Calculated properties

At the LC-ωPBE level, hemusite (Cu$_{6}$SnMoS$_{8}$) (at 4 GPa) shows a calculated smallest direct gap of 6.722 eV.
At the evGW0@r2SCAN level, orthorhombic GeSi$_{5}$ (space group No. 21) (-1.5% biaxial strain in the (001) plane) shows a calculated band gap of 0.86 eV.
According to BEEF-vdW, trigonal IrCu$_{4}$Ag (space group No. 156) (+3% uniaxial strain along [11-20]) (remark: doubtful: the average over energy may be far from the value at the Fermi level itself, and can even change the other way) has a density of states within about 0.2 eV of the Fermi level of 0.568 states/eV per atom.
According to M11-L, YRu (space group Pm-3m) (-2.25% uniaxial strain along [111]) has a density of states within about 0.2 eV of the Fermi level of 0.580 states/eV per atom and a mean Fermi velocity of 7.688 10⁵ m/s.
According to HSEsol, tetragonal BaTiPb$_{2}$O$_{6}$ (space group No. 99) has a calculated smallest direct gap of 2.139 eV.
At the PBEsol level, trigonal Ba$_{2}$NiPtSe$_{6}$ (space group No. 164) shows a volume of 24.3 Å³ per atom.
At the PET-OMat-S (machine-learned potential) level, CsFe2Bi2 (space group I4/mmm) shows a lowest optical phonon at the zone centre (negative if imaginary) of 48.86 cm⁻¹.
According to PBEsol, Na2AgTlF6 (space group R3) (-1% biaxial strain in the (11-20) plane) has an energy relative to the unstrained cell of 0.580 meV/atom and a mean in-plane stress, positive in tension of -0.476 GPa.